Computed values

According to hybrid DFT (HSE06), the point defect H_i in NaYPO4F (C2/m, #12) has an ε(1-/1+) − Ev of 4.83 eV and an Ec − ε(1-/1+) of 2.68 eV.
According to r2SCAN+U, the (10-10) surface plane of MnZnMgF6 (P-31c, #163) (top layer ZnF2 (out of MgZnF4), then MgF2 (out of MgZnF4) and Mn2F4) has a m_loc of the uppermost Mn sites of 4.11 μB.
At the r2SCAN with HSE06 band edges level, the point defect N_S in CuLuSrS3 (Cmcm, #63) (site 4c at 0 0.93 0.25, in the growth that favours it most) (remark: further charges may be stable) shows a formation energy at the VBM for charge state +1 of 3.96 eV, a formation energy at the VBM for charge state 0 of 3.12 eV and a formation energy at the VBM for charge state -1 of 3.59 eV.
According to r2SCAN with HSE06 band edges, the point defect Al_Si in Bi2Si3O9 (P6_3/m, #176) (remark: further charges may be stable) has a zero-phonon line energy E_ZPL for capture of an electron by the defect with charge 0 of 4.08 eV, an E_rel (e⁻ capture at q = 0) of 1.35 eV, a mean phonon energy ħω for electron capture at q = 0 of 52 meV, a S (Huang–Rhys, lower bound) for e⁻ capture at q = 0 of 26.1, a classical barrier for electron capture by multiphonon emission at a center of charge 0 of 1.38 eV and a peak emission energy Eem for electron capture at charge 0 (if radiative) of 2.73 eV.
According to r2SCAN+rVV10 with HSE06 band edges, Se on Cd's site in CdZn3Se4 (P-4m2) (in the growth that favours it most) has a formation energy at the VBM for charge state +2 of 0.89 eV, a formation energy at the VBM for charge state +1 of 0.92 eV, a formation energy at the VBM for charge state 0 of 1.40 eV, a formation energy at the VBM for charge state -1 of 3.02 eV and a formation energy at the VBM for charge state -2 of 4.72 eV.
At the DFT (r2SCAN) level, the (0001) surface plane of AlB2-type TaB2 (top layer Ta, then 2 B) shows an E_vac − EF of 4.8 eV. Measurements on TaB2 (P6/mmm) find a work function of 4.06 eV (extrapolated to 0 K from linear high-temperature dependence).
According to PBE0, the (Al_Hf + La_Hf) complex in baddeleyite-type HfO2 (remark: the host may rearrange around Al_Hf–La_Hf(0)) has a complex binding energy ((Al_Hf-La_Hf)^0 from Al_Hf^0 + La_Hf^0, isolated defects minus complex) of 2.11 eV.
At the r2SCAN on a learned potential's paths level, titanium vacancy diffusion in alpha2-AlTi3 (path: the easiest) shows a migration energy ΔEm of 1.24 eV.